Calculated properties

compound, symmetry, case, functional, remark, defect formation energy [eV]
TiP2S6, "R3, #146", "neutral S monovacancy (site 1 of 2), 36-atom supercell, elemental reference states", DFT-PBEsol, doubtful: it includes the strain energy of another functional's geometry, 1.3
NbIn, "I4/mmm, #139", "neutral Nb-on-In antisite, Nb-rich limit, 24-atom supercell", DFT-PBEsol, -, 1.0
Li2SiO3, Cmc21, "neutral Li-on-Si antisite, 36-atom cell, from the pure elements", SevenNet-l3i5 (machine-learned potential), doubtful: this method may have relaxed the cell to another structure than the given one, 7.3
HfCoAl, "P31m, #157", "neutral Hf-on-Co antisite (9-fold site), 27-atom supercell, elemental reference states", r2SCAN+rVV10, -, 3.0
Cd2OS, P3m1, "neutral Cd interstitial, 36-atom cell, from the pure elements", DFT (LDA), doubtful: it includes the strain energy of another functional's geometry, 0.7
Ca2PdZn7, P-4m2, "neutral B interstitial, 30-atom cell, from the pure elements", AM05, doubtful: it includes the strain energy of another functional's geometry, 1.0
Sr2MgGa7, "P-4m2, #115", "neutral Ga monovacancy (site 2 of 5), 30-atom supercell, elemental reference states", DFT-HSE06, doubtful: it includes the strain energy of another functional's geometry, 0.9
Zn4SnGeO8, "C2/m, #12", "neutral O monovacancy (next to 1 Sn and 3 Zn), 28-atom supercell, elemental reference states", DFT-r2SCAN, -, 4.0
NbMoN, "P3m1, #156", "neutral Nb monovacancy, 27-atom supercell, elemental reference states", PET-OMAD-S (machine-learned potential), -, 2.1
MgY2ZrO6, "P2_1/c, #14", "neutral Mg monovacancy, 40-atom supercell, elemental reference states", r2SCAN+rVV10, -, 10.1
Ti5Co3, P63/mcm, "neutral Ti-on-Co antisite, 32-atom cell, Co-rich", DFT-PBEsol, -, 2.2
rhombohedral Ba2BiTaO6, -, "neutral interstitial O, 40-atom supercell, elemental reference states", DFT-r2SCAN, -, 0.8